| Compound | System | Functional | Remark | Result |
|---|---|---|---|---|
| bare Mo(110) | reaction MoOCl4 → MoOCl3* + Cl* at a full inhibitor layer of bis(dimethylamino)dimethylsilane (bound by SiMe2(NMe2)2 → SiC6H17N2* + ½ H2; 2.0 per nm²), less one molecule per cell,, 1.54 nm² cell | rev-vdW-DF2//r2SCAN+rVV10 | not checked against measurements; other bonds change too | final-state energy with products adsorbed, relative to reactants at infinite separation -6.85 eV |
| oxygen-deficient, yttrium-doped ZrO2 in the polar Pca21 structure (compensating vacancies on 3.12% of O sites, dopants on 12.5% of cation sites and filling adjacent cation layers one by one along the c axis) | stress-free, Zr28Y4O62 cell, single domain, axis 1 the long one and 3 along the polarization as counted from fluorite | DFT (PBEsol) | not checked against measurements; the polar phase is strongly distorted | stress-form piezoelectric constant (e31) 1.33 C/m2; stress-form piezoelectric constant (e32) -0.97 C/m2; stress-form piezoelectric constant (e15) 0.19 C/m2; stress-form piezoelectric constant (e24) 1.00 C/m2 |
| O-site N dopant in a-InGaZnO4 (270 K/ps quench) | at an O site originally bonded to Ga at 1.84 Å, Zn at 1.98 Å, Zn at 2.15 Å, In at 2.20 Å | r2SCAN meta-GGA | a learned potential made the glass; not checked against measurements, and a related check on crystals missed; the RPA puts such levels lower in energy; one site in one model | (1+/1-) defect level below the bottom of the conduction band 0.93 eV |
| NBN/Ir(211) | - | rev-vdW-DF2 | - | shortest N–Ir bond length between adsorbate and surface 1.98 Å; shortest B–Ir bond length between adsorbate and surface 2.20 Å; max. N-B bond length (adsorbate) 1.47 Å |
| amorphous SiO2 surface bearing 4.1 OH groups per nm² | reaction O-H* + Hf(NMe2)4 → O-Hf(NMe2)3* + HNMe2 (Hf(NMe2)4 = tetrakis(dimethylamido)hafnium) at a full inhibitor layer of 1,2,4-triazole (bound by triazole + OH* → C2H2N3* + H2O; 3.4 per nm²), 1.45 nm² cell, gas at 10 Pa | transition-state theory on HSE06-D3(BJ)//r2SCAN+rVV10 | not checked against measurements; a higher saddle may lie on the way; an unconfirmed saddle; one patch of a glass that a learned potential made; the slab has a lower form; with estimated vibrations | decadic logarithm of the rate coefficient in s⁻¹ for reaction out of the adsorbed state at 250 °C 2.8 |
| Ge(001)-(2×1):H | reaction Si3H8(g) + H* → SiH3* + Si2H6(g) (exchange with a surface group; the molecule's Si atom gives one of its own H atoms to the leaving group, and takes the surface's) at a surface Ge atom, 2.56 nm² cell | r2SCAN+rVV10 | not checked against measurements | adsorption energy before reaction, E(adsorbed) − E(separated) -0.45 eV; energy change on going from the separated reactants to the separated products -0.36 eV; E(adsorbed products) − E(separated reactants), before desorption -0.62 eV; energy of desorption of the gaseous product 0.26 eV |
| intermediate in the aqueous cleavage of the Si-Cl bond of Si(OH)3-Cl by acid hydrolysis with H3O⁺ | 3 further explicit waters, etchant at 1 mol/L, associative path; at this point: adduct | B3LYP-D4/C-PCM | - | Si–Cl distance to the leaving group 2.308 Å |
| thermal-mode ALD of CoAl, step 1 Co2(CO)8, step 2 Al(CH3)2Cl, step 3 H2, on the CoAl(110) growth surface with both Al and Co in the terminating layer | doses: 10 Pa for 2 s then 100 Pa for 10 s then 100 Pa for 10 s, with 5 s purges | a mean-field microkinetic model on rev-vdW-DF2 (worse than guessing on published processes) | this model missed its lab check; growth from the precursor alone may be false; the model has no sink for the precursor's carbon, so any that stays limits growth; by-products leave only because the model's crowding weakens their binding; unlimited, CVD-like growth from an endless supply of gas, off the film's composition, with solid C favoured | net Al growth per cycle at 400 °C 12 atoms/nm²; net Co growth per cycle at 400 °C 160000 atoms/nm² |